DFT results

Compound & Symmetry & Case & Method & Surface formation energy [J/m^2] \\
\hline
CuCaAs(10$\bar{1}$2) slab & P6$_{3}$/mmc & - & r2SCAN+rVV10 & 1.09 \\
Sb$_{2}$C$_{4}$O$_{5}$F$_{12}$(1 0 $\bar{1}$) slab & C2/c & - & r2SCAN+D4 & 0.08 \\
GaNbZr(11$\bar{2}$0) slab & P6$_{3}$/mmc & - & r2SCAN meta-GGA & 2.02 \\
YSb$_{3}$Te$_{6}$(0001) slab & R3m & - & r2SCAN meta-GGA & 0.06 \\
BaSeF(1 1 0) slab & C2/m & - & r2SCAN+rVV10 & 0.56 \\
Sn$_{6}$Rh$_{4}$Mn(1 1 $\bar{1}$) slab & I$\bar{4}$2m & - & r2SCAN meta-GGA & 1.27 \\
Rb2Pb2S3 & I213 & (110) surface & r2SCAN+rVV10 & 0.28 \\
TiS & P-6m2 & (10-11) surface & r2SCAN meta-GGA & 1.57 \\
AlMn$_{2}$C(10$\bar{1}$0) slab & P6$_{3}$/mmc & - & r2SCAN meta-GGA & 1.71 \\
Cu$_{2}$RbS$_{3}$(1 1 1) slab & C2/m & - & r2SCAN meta-GGA & 0.14 \\
RbLiMoO4 & Cc & (31-1) surface & r2SCAN meta-GGA & 0.36 \\
orthorhombic SiS$_{2}$(0 1 0) slab & Ibam & - & r2SCAN meta-GGA & 0.03 \\
Ga$_{2}$CuSc$_{3}$(01$\bar{1}$3) slab & P$\bar{3}$m1 & - & r2SCAN meta-GGA & 1.39 \\
Fe6Ga & C2/m & (001) surface & r2SCAN meta-GGA & 2.24 \\
monoclinic K$_{2}$TeBr$_{6}$(0 1 1) slab & P2$_{1}$/c & - & r2SCAN+rVV10 & 0.16 \\
Li$_{2}$SnO$_{6}$H$_{6}$(0001) slab & P$\bar{3}$1m & - & r2SCAN meta-GGA & 0.16 \\
NiAs-type CrSe & P63/mmc & (10-10) surface & r2SCAN meta-GGA & 0.56 \\
BiY$_{4}$Te$_{3}$(1 0 0) slab & I4/mmm & - & r2SCAN+rVV10 & 0.62 \\
VW3 & Fm-3m & (331) surface & r2SCAN meta-GGA & 3.68 \\
Co2FeAl & Fm-3m & (111) surface & r2SCAN meta-GGA & 2.98 \\
Al$_{3}$Cr(1 1 0) slab & I4/mmm & - & r2SCAN meta-GGA & 1.64 \\
Sc$_{6}$Te$_{2}$Se(11$\bar{2}$1) slab & P$\bar{6}$2m & - & r2SCAN meta-GGA & 1.05 \\
Al$_{3}$Mn(2 1 2) slab & P4$_{2}$/mnm & - & r2SCAN meta-GGA & 1.51 \\
SiTe(0001) slab & R$\bar{3}$m & - & r2SCAN+rVV10 & 0.15 \\
Sc2GaAs & Cmcm & (111) surface & r2SCAN meta-GGA & 0.99 \\
Sr2YSbO6 & P21/c & (11-3) surface & r2SCAN meta-GGA & 1.35 \\
Ag6CrF12 & R-3 & (11-20) surface & r2SCAN meta-GGA & 0.33 \\
GaRa$_{2}$SbS$_{5}$(0 1 0) slab & Pnma & - & r2SCAN+rVV10 & 0.51 \\
NbRuSr$_{4}$O$_{8}$(0 1 0) slab & Cmmm & - & r2SCAN meta-GGA & 0.83 \\
CaLi$_{2}$SiSe$_{4}$(1 1 0) slab & I$\bar{4}$2m & - & r2SCAN meta-GGA & 0.40 \\
wolframite-type MoNiO$_{4}$(1 1 $\bar{1}$) slab & P2/c & - & r2SCAN+U & 0.86 \\
Y$_{2}$TeS(01$\bar{1}$2) slab & R3m & - & r2SCAN meta-GGA & 0.86 \\